DFT results

Crystal; Symmetry; System; Theory; Remark; Result
gas-phase reaction InMe2(acac) → InMe(acac) + Me; -; acac: acetylacetonato; PBE0-D3(BJ); -; "In-C bond length to the leaving ligand in the reactant 2.140 Å; Σ(Wiberg-Mayer bond orders) to the leaving ligand 0.85; inverse compliance constant of the breaking bond 199 N/m; atoms-in-molecules (AIM) charge on the leaving ligand in the reactant -0.38 e; electronic dissociation energy with fragments kept at their geometries in the reactant 315 kJ mol⁻¹"
a free-standing (100) film of 6 cation layers cut from non-polar orthorhombic (Pbcn) Hf0.5Zr0.5O2; -; indexed on a 4.9 × 5.7 × 5.2 Å cell, Hf and Zr in alternate planes, with 1 H2O taken up on each face per 30 Å² cell; r2SCAN+rVV10; not checked against measurements; "bond length averaged over cation layer 1 as counted from each of the two surfaces 2.077 Å; bond length averaged over cation layer 2 as counted from each of the two surfaces 2.090 Å; bond length averaged over cation layer 3 as counted from each of the two surfaces 2.089 Å"
Si site occupied by La in a stack of amorphous SiO2 between two TiN(001) contacts with an extra 1.7 O per nm²; -; 9.8 Å from the electrode's outer plane at interface 2, in the amorphous SiO2, at a site bonded to 4 O, 8.6×10¹³ per cm²; r2SCAN meta-GGA; "one site in one model; includes another atom's leaving its site"; "Bader electrons gained by the electrode from the defect -0.45; net Bader charge of the La atom 2.20 e; shortest interatomic distance from the La atom to a bonded neighbor, O 2.17 Å"
WF6 on amorphous InGaZnO4 with 6.9 OH/nm²; -; coverage 0.86 per nm², intact; r2SCAN+rVV10; "one small patch, and a learned potential made the glass; the surface is metastable, as it has a lower form; a bond of the surface opens"; "adsorbate net charge from Bader analysis -0.60 e; VL shift upon adsorption 1.12 eV"
a 4-atom Ti cluster on Cu(111); -; unreacted with the surface; RPBE; the same calculation in r2SCAN+rVV10 missed its lab check; energy of the heaped or upright form less the flat-lying form 0.48 eV
gas-phase reaction Si(CH3)3(OH) → Si(CH3)2(O) + CH4; -; -; PBE0-D3(BJ); -; "imaginary frequency of the transition state (magnitude) 1418 cm-1; stretched O-H bond length in the TS geometry (bond breaking) 1.418 Å; stretched Si-C bond length in the TS geometry (bond breaking) 2.15 Å; C-H bond length in the transition state (forming bond) 1.333 Å"
Pnma Rh2Si(010) with one adsorbed O atom per cell; -; 80 Å² surface cell; r2SCAN meta-GGA; -; "average interfacial Rh-O bond length (added atoms to substrate) 2.19 Å; average interfacial Si-O bond length (added atoms to substrate) 1.65 Å"
vacuum-separated HfO2 (110) slab containing 8 cation planes and constructed from the non-centrosymmetric orthorhombic structure (space group Pca2_1); -; polar axis c, with 1 × (O replaced by 2 Cl) on each face per 36 Å² cell; r2SCAN+rVV10; "not checked against measurements; the k-mesh can miss a band edge"; "ionisation energy I (mean of top and bottom faces) 8.35 eV; mean electron affinity of the two faces 3.98 eV; calculated band gap Eg (counting any surface states) 4.4 eV"
gaseous Ga(tBu); -; name: (tert-butyl)gallium; ωB97M-V without VV10//ωB97X-D3(BJ); -; dipole moment 0.29 D
diamond cubic Si; Fd-3m; Te on Si's site; r2SCAN meta-GGA; -; "unpaired electron number in the q = +2 state 0.0; unpaired electron number in the q = +1 state 1; unpaired electron number in the q = 0 state 0.0; Te local moment for q = +1 (PAW sphere) 0.04 Bohr magnetons"
gas-phase EI fragmentation C2H3F + e⁻ → [C2H3]⁺ + F + 2e⁻; -; parent molecule: fluoroethylene; B2GP-PLYP-D3(BJ)//ωB97X-D3(BJ); this method's mean absolute error is over its lab check's limit; thermodynamic threshold energy at 0 K 13.83 eV
gaseous HfHF; -; name: fluorohydridohafnium; PBE0-D3(BJ)//ωB97X-D3(BJ); not checked against measurements; "vertical IP 7.39 eV; adiabatic ionization energy 7.12 eV; EA (vertical) 0.70 eV; EA (adiabatic) 0.71 eV; vertical detachment energy of the anion 0.83 eV"
ε-TaN(10-11) surface reaction Ta(CH3)(NH2)Cl2(ad) + H(ad) → Ta(NH2)Cl2(ad) + CH4(ad) (N termination); -; -; r2SCAN+rVV10//rev-vdW-DF2; "the same calculation in rev-vdW-DF2 missed its lab check; a lower path, on which other bonds change too, may exist; a much lower path may exist"; energy barrier measured from the isolated adsorbed reactants 1.86 eV
La-doped wurtzite AlN with La on 16.7% of cation sites; -; (0001) film at -3% biaxial strain, one quasi-random Al40La8N48 cell; r2SCAN+rVV10; -; "mean Bader net atomic charge on aluminum 2.49 e; mean Bader net atomic charge on lanthanum 1.79 e; mean Bader net atomic charge on nitrogen -2.37 e"
non-crystalline In-Ga oxide of metal composition In:Ga = 2:1; -; defect-free, quenched sample 1; HSE06 ΔSCF on r2SCAN geometries; "such values missed their lab check; a learned potential made the glass"; "shift of the mean ΔBE (O 1s − In 3d) from its value in crystalline In2O3 0.07 eV; shift in the mean binding-energy separation (O 1s minus Ga 2p) with respect to crystalline β-Ga2O3 -0.34 eV"
P21/c monoclinic phase of HfO2 with Sr dopants at 3.12% of cation sites and charge-neutralizing O vacancies at 1.56% of sites; -; clamped to the polar phase's (001) plane at -3% biaxial strain, in its own lowest orientation, one quasi-random Hf31SrO63 cell; DFT-LDA; not checked against measurements; total energy relative to the ferroelectric orthorhombic (Pca2_1) film -24.3 meV per formula unit
neutral Os atom interacting with a neutral Pt atom in vacuum; -; lowest electronic state found, spin-unrestricted; scalar-relativistic Hartree-Fock; unlike r2SCAN's; "excess of α over β electrons at an interatomic distance of 0.6 Å 4; excess of α over β electrons at an interatomic distance of 1.3 Å 2; excess of α over β electrons at an interatomic distance of 1.6 Å 2; excess of α over β electrons at an interatomic distance of 2 Å 6; excess of α over β electrons at an interatomic distance of 2.2 Å 6"
NiSi; Pnma; MnP-type structure, axes b < a < c, in compression along [010], other stresses relaxed; r2SCAN meta-GGA; -; tensile modulus at low strain 95 GPa
bare Ru(10-10); -; reaction aniline → C6H6N* + H* (by C-H scission), 0.92 nm² cell, gas at 10 Pa; transition-state theory on rev-vdW-DF2//r2SCAN+rVV10; "this method missed its lab check on sticking probabilities; its electronic state is in doubt; r2SCAN+rVV10's magnetism here may be an artefact"; "kB T² d ln k/dT for the reaction from the adsorbed state at 250 °C 0.17 eV; log10 of the rate constant from the adsorbed state in s⁻¹ at 250 °C 11.5; log10 kr (reverse reaction, kr in s⁻¹) at 250 °C 6.5; base-10 logarithm of the reactive sticking coefficient, 250 °C 0.0"
β-Si3N4; -; P_N center, charge -1, spin 1/2, on the N site with 3 Si at a mean 1.74 Å, about C1 symmetry, nucleus: Si with 4 N at 1.73 to 1.75 Å, 3.16 Å from the atom with the most spin; DD-PBE0 on HSE06 geometries; this charge is never the stable one; integrated spin magnetization in the atom's Voronoi volume 0.021 electrons
OH-terminated amorphous Al2O3 (7.2 OH nm⁻²); -; "Mo(C6H6)2 adsorbed on a full inhibitor layer of acetylacetone (enol) (bound by Hacac + OH* → C5H7O2* + H2O; 3.6 per nm²), less one molecule per cell,, 1.11 nm² cell, gas at 10 Pa"; transition-state theory on HSE06-D3(BJ)//r2SCAN+rVV10; "not checked against measurements; a structure isn't fully relaxed; one patch of a glass that a learned potential made; the slab has a lower form; with estimated vibrations"; log10 of the equilibrium fractional coverage of the molecular (non-dissociated) precursor state at 250 °C, ignoring its reactions -7.8
Sr-deficient perovskite SrTiO3 with 1 Sr-site vacancy and 2 Sr-site La per 8 f.u.; -; lowest arrangement found, stress-free, space group P-4m2, pseudocubic axes a ≤ b ≤ c, single domain at 0 K and fixed strain; GGA-PBEsol; "the same calculation in r2SCAN+rVV10 missed its lab check; omits the quantum motion that keeps real SrTiO3 non-polar"; "dielectric constant along c between fields of ±1 MV/cm 224; P_ind along c (E = 1 MV/cm) 19.75 μC/cm²; energy storage density at 1 MV/cm along c 6.41 J/cm³"
saturated AlN(10-10) with one Al–NH2 bond per topmost Al and one N–H bond per topmost N; -; band of the symmetric N-H stretch of weakly hydrogen-bonded NH2 bonded to Al (4 modes per cell) at the reacting site before the step N-H* + Hf(NMe2)4 → N-Hf(NMe2)3* + HNMe2, 0.9 nm² cell; rev-vdW-DF2; -; avg. bond length (stretching bonds) 1.025 Å
gaseous RuF6⁺; -; quartet, cation of: ruthenium hexafluoride; ωB97X-D3(BJ); "a ground state's spin is unsure; the ion may have a lower form"; "shortest centre–ligand Ru–F bond distance 1.729 Å; longest center-to-ligand Ru–F distance 2.670 Å; θ_min(F–Ru–F) 67 °; largest F–Ru–F bond angle 179 °"